Formula & Case & Method & Remark & ΔE$_{B}$(Na 1s) relative to Na_Zn (q = -1) [eV] \\
\hline
sphalerite (zinc sulphide) & defect pair of Na on the Zn site and a Zn-site vacancy, charge -1, atom: Na with 5 S at 2.61 to 2.89 Å and 2 Zn at 2.97 Å, part of the defect & HSE06 ΔSCF on r2SCAN geometries & such values missed their lab check, which had only other elements & 0.88 \\